## (111) CdF2, top Cd atom (originally bonded to 7 F) carrying 1 TMEDA (TMEDA = tetramethylethylenediamine), surface area of 1.50 nm² per cell
r2SCAN+rVV10 results
Cd Bader charge: 1.48 e
total Bader charge of the ligands: 0.24 e
outward relaxation of the Cd atom: 0.23 Å
d_min(Cd–surface): 2.34 Å
number of unbroken bonds between the Cd atom and the surface: 7